Calculated properties

crystal, method, remark, result
HoRh(100) [Pm-3m]/Ag₂SiS₃(001) [P2₁/c] contact, r2SCAN+rVV10 with HSE06 band edges, this method failed a lab check: a barrier's change between two metals on one substrate; 4f levels left out, electron barrier -0.07 eV; hole barrier 2.58 eV
NbGa₃(001) [I4/mmm]/Sr₂Nb₂O₇(010) [Cmc2₁] contact, r2SCAN+rVV10 with HSE06 band edges, this method failed a lab check: a barrier's change between two metals on one substrate, electron barrier 0.03 eV; hole barrier 4.03 eV
TiGe₂(010) [Fddd]/SrCuAs(0001) [P6₃/mmc] contact, r2SCAN+rVV10 with HSE06 band edges, this method failed a lab check: a barrier's change between two metals on one substrate, electron barrier 0.80 eV; hole barrier -0.27 eV
"Ta₅Si₃/Si(001), with interfacial Sr", r2SCAN with HSE06 band edges, this method failed its lab check, electron barrier 0.34 eV; hole barrier 0.78 eV
GaN covered by a-La₀.₆Al₀.₄O₁.₅, r2SCAN with hybrid band edges, a learned potential made the glass; this method failed a lab check: barrier for electrons, electron barrier 1.794 eV
monolayer ZrS2 on Co(10-10), r2SCAN+rVV10 with HSE06 band edges, "this method failed a lab check: a barrier's change between two contacts, against spectra", electron barrier 0.479 eV; hole barrier 1.507 eV
LaRh(010) [Cmcm]/La₂O₃(0001) [P-3m1] contact, r2SCAN+rVV10 with HSE06 band edges, this method failed a lab check: a barrier's change between two metals on one substrate, electron barrier 1.45 eV; hole barrier 3.82 eV
Ni3Sb on c-BN(110), r2SCAN with HSE06 band edges, this method failed its lab check, electron barrier 2.73 eV; hole barrier 3.05 eV